Calculated properties

Task: estimate the hybrid DFT (HSE06) result for phosphorus replacing oxygen in cubic indium(III) oxide (charge state +3, P relaxed off-center, resembling an interstitial–vacancy pair).
Answer: length of each of the 2 shortest P–O contacts, counting neighbors of P and of its unrelaxed position 1.62 Å, P–O stretching force constant for the 2 nearest O atoms among the neighbors of P and of its initial site 22.6 eV/Å², shortest P–In distance among the neighbors of P and of its initial site 2.43 Å, P–In bond-stretching force constant (closest In atom among the neighbours of P and of its original site) 10.8 eV/Å², d(P–In) for the 2nd closest In neighboring P or its starting site 2.71 Å and longitudinal force constant between P and the 2nd nearest of the In atoms neighboring it or its starting site 4.6 eV/Å²